aqueous conversion of [Cu(C3H4N2)(H2O)3]⁺ (roughly seesaw, singlet, ligand bound by 1 ring N, protonated at ring N) to [Cu(C3H4N2)(H2O)]⁺ (linear, singlet, ligand bound by 1 ring N, protonated at ring N), balanced by liquid water; ligand, in any protonation state: pyrazole by PBE0-D3(BJ)/SMD//B3LYP-D4 with no outer waters (remark: not checked against measurements) → standard free energy change ΔG° at 25 °C -10.7 kJ mol⁻¹
low-density a-InGaZnO4 (ρ = 5.24 g/cm³), In atom (bonded to 5 O; to 4 O without the defect; 3.32 Å from the defect) at interstitial H (charge -1; as H on metal; nearest metals Zn at 1.6 Å, In at 2.0 Å, Ga at 2.9 Å, Ga at 3.1 Å and In at 3.3 Å) by HSE06 on r2SCAN geometries (remark: such values missed their lab check, which had only other elements; a learned potential made the glass; usually not the lowest form at this charge) → QCC C_Q for In-115 404 MHz
reaction CH3NH(a) → CH2NH(a) + H(a) on Al-terminated γ-TiAl(110) by RPBE//rev-vdW-DF2 (remark: not checked against measurements) → energy of reaction with all species adsorbed separately 0.72 eV
NH3* → NH2* + H* on Mo(110) precovered with 5.3 Cl/nm², slab area 1.12 × 10⁻¹⁴ cm² per cell by harmonic transition-state theory on r2SCAN+rVV10//rev-vdW-DF2 (remark: the same calculation in rev-vdW-DF2 missed its lab check on clean surfaces' barriers; the layer rearranges into a higher form than its reference, and a lower one may exist) → 200 °C forward rate constant, log10(k/s⁻¹) 3.3, 300 °C forward rate constant, log10(k/s⁻¹) 4.9, 400 °C forward rate constant, log10(k/s⁻¹) 6.1, log₁₀(k_−1/s⁻¹), reverse step, per site with θ = 1 for each reacting adsorbate, T = 300 °C -0.7
a-HfO2 (6.7 OH/nm²), reaction O-H* + HfCl4 → O-HfCl3* + HCl at a full inhibitor layer of (dimethylamino)trimethylsilane (bound by SiMe3(NMe2) + H* → SiC3H9* + C2H7N; 2.5 per nm²), in-plane cell area 1.19 nm², pressure of the gas 10 Pa by transition-state theory on HSE06-D3(BJ)//r2SCAN+rVV10 (remark: not checked against measurements; one patch of a glass that a learned potential made; with estimated vibrations) → activation energy of the reaction from the adsorbed state, from the local Arrhenius slope at 250 °C 1.02 eV, decadic logarithm of the rate coefficient in s⁻¹ for reaction out of the adsorbed state at 250 °C 3.3, common logarithm of the rate coefficient for the reverse process (per second) at 250 °C 8.1, decadic logarithm of the reaction probability per incident molecule at 250 °C -1.2
amorphous In-Ga-Zn oxide (In:Ga:Zn = 5:1:6), O atom (bonded to 1 Ga and 3 Zn; 3.35 Å from the defect) at an O vacancy holding one H (charge -1; as H on metal; the missing O was bonded to 2 In and 2 Zn; nearest metals Zn at 2.0 Å, Zn at 2.1 Å, In at 2.1 Å, In at 2.3 Å and In at 3.7 Å) by DFT (r2SCAN) (remark: such values missed their lab check; a learned potential made the glass; metals trap two of the electrons, and in HSE06 such forms are almost never as stable as charge +1; includes a lasting rearrangement of the glass) → nuclear quadrupole coupling constant C_Q of ¹⁷O -2.30 MHz, EFG tensor asymmetry 0.77
the reaction H2* → 2 H* on Al/Ni-terminated NiAl(110) precovered with 7.5 Al(CH3) per nm², 0.94 nm² cell by harmonic transition-state theory on rev-vdW-DF2 (remark: this method missed its lab check on clean surfaces' barriers; the layer rearranges into a higher form than its reference, and a lower one may exist; a lower path, on which other bonds change too, may exist; DFT didn't follow the whole path) → 200 °C forward rate constant, log10(k/s⁻¹) -4.0, 300 °C forward rate constant, log10(k/s⁻¹) -1.6, 400 °C forward rate constant, log10(k/s⁻¹) 0.2, log₁₀(k_−1/s⁻¹), reverse step, per site with θ = 1 for each reacting adsorbate, T = 300 °C -0.4, log₁₀ of the reaction probability per gas-surface collision at 300 °C, without blocking by the layer -13.2
Mn at the Σ9 symmetric tilt GB in fcc Cu with boundary plane (221) and tilt axis [1-10], substitutional at Cu site, 2.61 solute atoms/nm² by DFT (r2SCAN) → smallest distance between an manganese atom and any copper atom 2.41 angstrom, Bader charge on the manganese solute 0.77 e, change in grain boundary normal expansion with respect to the clean boundary 0.04 angstrom, Mn dopant magnetic moment 4.04 Bohr magnetons
an extra In atom in amorphous sp²-bonded BN, charge +1, mean over cells by DFT (r2SCAN) (remark: the glass is a bond-switching model) → Bader atomic charge of In at the migration starting point 0.78 e, total magnetic moment in the initial state of migration 0 Bohr magnetons, nearest-neighbor distance of In in the initial state of migration 2.53 angstrom, initial-state strain energy of the glass matrix for migration -1.71 eV
gaseous Al(NCO)3, name: tris(isocyanato)aluminium by ωB97M-V//ωB97X-D3(BJ) → ΔE_relax (cation, neutral geometry → cation geometry) -0.23 eV, energy of the optimised anion relative to the vertically formed anion -1.27 eV
amorphous indium-gallium oxide (1:2 In:Ga), Ga atom (neighbours O at 1.79, 1.86, 1.86 and 1.89 Å; nearest metal Ga at 3.10 Å; 3.91 Å from the defect) at an O vacancy (charge +1; the missing O was bonded to 3 Ga; nearest metals Ga at 1.6 Å, Ga at 1.9 Å, Ga at 2.2 Å, In at 3.2 Å and Ga at 3.7 Å) by HSE06 on r2SCAN geometries (remark: not checked against measurements; a learned potential made the glass; this method's Ga and In couplings were 30 to 70% too small in two measured radicals; the isotropic part lacks core polarization; this form is never the stable one in HSE06) → a_iso for ⁶⁹Ga 72.1 MHz, principal hyperfine parameter Aii(⁶⁹Ga), smallest by absolute value 69.1 MHz, intermediate-magnitude principal value of the ⁶⁹Ga hyperfine tensor 69.3 MHz, largest-magnitude principal component of the gallium-69 hyperfine interaction 78.0 MHz
gaseous Al(NH2)3, name: triamidoaluminium by B2GP-PLYP-D3(BJ)//ωB97X-D3(BJ) (remark: not checked against measurements) → adiabatic ionization energy 8.96 eV
NH3-mediated Mo–O bond hydrolysis in MoO2(OH)–OMoO2OH (MoO3 cluster model) in water, with 3 extra water molecules treated explicitly, 1 mol L⁻¹ etchant, via hydrolysis by r2SCAN-D4/SMD//B3LYP-D4 (remark: this method missed its lab check; the metal has fewer neighbors than in many solids, so may react far more easily than its film; the metal may hold too few waters; ωB97M-V's barriers on metals are below measured ones; forms with a further bridge, which can be much lower, were left out) → ΔG‡ at 25 °C (maximum rise in G from the reactants or any prior minimum) 32.9 kJ mol⁻¹, per-bond log10 TST rate (rate in s⁻¹) for 1 M etchant at T = 25 °C 7.0
amorphous In-Ga-Zn-O (In:Ga:Zn = 1:3:2), O atom (of a hydroxyl; neighbours Ga at 1.99 Å (which has 5 O), Ga at 2.00 Å (4 O), In at 2.44 Å (6 O); H at 0.970 Å; 0.97 Å from the defect) at interstitial H (charge +1; as a hydroxyl; nearest metals Ga at 2.5 Å, Ga at 2.6 Å, In at 2.9 Å, In at 3.3 Å and Zn at 3.5 Å) by r2SCAN ΔSCF (remark: a learned potential made the glass; without the cell's charged background, about 0.2 eV higher per unit of positive charge) → ΔBE(O 1s) relative to the O mean in the defect-free film 2.30 eV
the reaction cyclo[C(CHCH3)CCHCHCH]* → cyclo[C(CHCH3)CCCHCH]* + H* on Si-terminated NiSi2(111) by rev-vdW-DF2 (remark: not checked against measurements) → energy of reaction with all species adsorbed separately 0.39 eV
interstitial oxygen in amorphous gallium zinc oxide (Ga:Zn = 5:1), at a site where it rests at charge 0 as a peroxide ion, with O bonded to Ga at 2.00 Å, Zn at 2.32 Å, and O bonded to Ga at 1.89 Å, Ga at 1.93 Å, Fermi level at the conduction band minimum, against ½O2 by hybrid DFT (HSE06) (remark: a learned potential made the glass; not checked against measurements, and a related check on crystals missed; a single hole may be bound too weakly; one site in one model) → defect formation energy, q = -1 -0.03 eV
wurtzite AlN in P63mc, Si on N's site, charge 0, spin 1/2, about C1 symmetry, nucleus: Si with 4 Al at 2.22 to 2.27 Å, part of the defect and with the most spin by PBEsol on HSE06 geometries → net unpaired spin inside the atomic Voronoi polyhedron 0.436 electrons
Ge-doped wurtzite Al0.67Sc0.33N with Ge on 18.8% of cation sites and charge-compensating vacancies on 6.25% of cation sites, fully relaxed, single Al20Sc16Ge9N48 SQS by DFT-LDA (remark: the same calculation in r2SCAN+rVV10 missed its lab check) → ion-clamped dielectric constant perpendicular to c 5.71, εzz^∞ (z ∥ c) 5.93
substitutional chlorine on the sulfur sublattice of an unsupported 2H-MoS2 monolayer at 4% tensile biaxial strain by hybrid DFT (HSE06) (remark: depends on the cell's size; a lower bound, as the guest's own compounds aren't counted; not checked against measurements) → formation energy of the neutral defect under Mo-rich conditions, with μ_Cl referenced to Cl2 gas -0.39 eV, formation energy of the neutral defect under S-rich conditions, with μ_Cl referenced to Cl2 gas 1.00 eV
Si0.5Ge0.5(100) surface with OH bound to the Si atom and H to the Ge atom of each dimer, on alternating sides of the row, surface Ge atom (bonded to H, 2 Ge and Si, and to Mo of the adsorbate; 1.7 Å below the adsorbate-free surface's top heavy atom) beside reacted MoO2Cl2 (split into Cl2MoO (on Ge and H) and O (on Ge and Si)), surface concentration Γ = 0.82 nm⁻² by PBEsol ΔSCF on r2SCAN+rVV10 geometries (remark: its lab check passed, but had no case like this; one random arrangement of the alloy; a 3p hole stands in for the 3d one; other products may be lower) → BE(Ge 3d5/2) relative to E_vac of the surface prior to adsorption (single-line experimental calibration) 33.49 eV, Ge 3d5/2 relative binding energy (substrate line set to zero) 0.12 eV
H-passivated Si(110) with a single H bonded to every outermost Si atom, reaction BuSH → SBu* + H* (by S-H scission, opening one of the surface's Si-Si bonds; BuSH = butanethiol), in-plane cell area 1.25 nm², pressure of the gas 10 Pa by transition-state theory on HSE06-D3(BJ)//r2SCAN+rVV10 (remark: r2SCAN+rVV10 missed its lab check on sticking probabilities) → decadic logarithm of the rate coefficient in s⁻¹ for reaction out of the adsorbed state at 250 °C -3.8
hydroxylated monoclinic ZrO2(-111) facet bearing 4.5 bridging OH groups per square nanometer, reaction C3H9OSi* + H2 → C3H10OSi + H* at a full inhibitor layer of (dimethylamino)trimethylsilane (bound by SiMe3(NMe2) + H* → SiC3H9* + C2H7N; 3.0 per nm²), in-plane cell area 1.33 nm², pressure of the gas 10 Pa by transition-state theory on HSE06-D3(BJ)//r2SCAN+rVV10 (remark: r2SCAN+rVV10 missed its lab check on layers' densities and losses; a higher saddle may lie on the way; a lower path may exist) → log₁₀ of the net reaction rate per surface site (s⁻¹) at 150 °C, side reactions ignored -17.6, log₁₀ of the net reaction rate per surface site (s⁻¹) at 250 °C, side reactions ignored -12.6, log₁₀ of the net reaction rate per surface site (s⁻¹) at 350 °C, side reactions ignored -9.3, log₁₀ of the net reaction rate per surface site (s⁻¹) at 450 °C, side reactions ignored -6.9
rearranged clean β-Ga2O3(010) + 5.1 adsorbed HBr per nm², periodic surface cell, 1.37 nm² in area by HSE06//r2SCAN+rVV10 (remark: a rebuilt layer, which a real surface needn't reach) → HOMO level of the slab's upper half relative to vacuum -7.84 eV, lowest empty level of the top half of the slab, measured from vacuum -3.54 eV
aqueous half-reaction [VO(H2O)5]²⁺ + e⁻ ⇌ [V(OH)2(H2O)4]⁺ by ωB97M-V/C-PCM//B3LYP-D4 with no outer waters and a literature proton hydration energy (remark: the same calculation in ωB97M-V/SMD missed its lab check) → standard half-cell reduction potential versus SHE 0.94 V
second transition state in the aqueous oxidation of the Si-H bond of Si(OSiH3)3-H (a cluster model of silicon's native oxide) by H2O2 with NH3, 3 further explicit waters, etchant at 1 mol/L, its parts already together, multistep oxidation; at this point: H-O forms, Si-H breaks and O-O breaks by ωB97M-V/SMD//B3LYP-D4 → Wiberg bond order (WBO) of the silicon–hydrogen bond to the leaving group 0.52, charge of the central Si in Knizia's intrinsic atomic orbital scheme 1.70 e, intrinsic atomic orbital (IAO) charge of the departing hydrogen -0.17 e
V_O defect in a stack of a-ZrO2 sandwiched between TiN(001) electrodes, with added O at an areal density of 5.2 nm⁻², N = 8.6×10¹³ cm⁻², a-ZrO2 site coordinated to 3 Zr, 9.6 Å from the electrode's outermost plane at interface 2 by DFT (r2SCAN) (remark: one site in one model; only metastable here; includes a wider rearrangement of the stack; not checked against measurements) → defect formation energy at the electrode Fermi level, referenced to O2 molecules 5.61 eV, scavenging reaction energy, this site's O to an inner N site of the electrode with the N pushed interface-ward or into the interface, negative if favorable 5.42 eV, energy cost of moving oxygen from this site into an existing nitrogen vacancy in the electrode (negative when favourable) 0.87 eV, ΔE for O transfer from this site to the nearest interface (negative = exothermic) 3.98 eV
gas-phase dissociative ionization e⁻ + InMe(NEt2) → InMe⁺ + NEt2 + 2 e⁻ by PBE0-D3(BJ)//ωB97X-D3(BJ) (remark: not checked against measurements) → thermodynamic threshold energy at 0 K 8.30 eV
perovskite SrHfO3 with 1 N and 1 F both substituting for O per 8 formula units, most stable configuration found, fully relaxed, P1 symmetry, pseudocubic a ≤ b ≤ c by r2SCAN+rVV10 (remark: not checked against measurements; includes local shifts around the defects) → mean Hf polar displacement ⟨ua⟩ 0.008 angstrom, mean polar off-centring of hafnium along the b axis 0.008 angstrom, average polar shift of Hf in the c direction 0.001 angstrom, ionic polarisation using formal charges 1.4 μC cm⁻²
gas-phase reaction IrCp(chd) + NH3 → Ir(NH2)(chd) + CpH, chd: 1,3-cyclohexadiene by r2SCAN-D4//PBE0-D3(BJ) (remark: not checked against measurements; the saddle lies below the separated products; the barrier from the reactants' complex may be much higher) → HTS − ΣH(separated reactants) at 298 K, one step 127.1 kJ mol⁻¹
gaseous PbCl2, name: lead dichloride by ωB97X-D3(BJ) → net atomic charge of lead in the Hirshfeld scheme 0.58 e, q_Hirshfeld per Cl atom -0.29 e
porous organosilicate glass (SiCOH) with a CH3:Si ratio of 2:3 (Si27C18O45H54 model), one H2 molecule, at the saddle point for passage through one cell's bottleneck, whose centre lies 2.56 Å from the closest atom of the undistorted glass network, closest approach 2.64 Å between H and H by r2SCAN+rVV10 (remark: the glass is a bond-switching model) → maximum guest harmonic frequency in the frozen-host approximation 4380 1/cm, rigid-host harmonic frequency ω of guest mode 2 (in descending order of frequency) 250 1/cm, guest harm. vib. freq. (3rd highest, glass fixed) 210 1/cm, guest harm. vib. freq. (4th highest, glass fixed) 160 1/cm
BaCu2As2 in I4/mmm, geometry optimized at the r²SCAN level by r2SCAN+SOC + Boltzmann transport with a constant mean free path (remark: the same calculation in r2SCAN missed its lab check) → normal Hall coefficient at 295 K (low field along a, negative for n-type conduction) 0.982 ×10⁻¹⁰ m³/C, ordinary part of the weak-field Hall coefficient at 295 K for H//c (RH < 0 if electron-like) 1.15 ×10⁻¹⁰ m³/C, ordinary Hall coefficient R0 in the weak-field limit at 295 K, averaged over directions (negative for electron-like carriers) 1.04 ×10⁻¹⁰ m³/C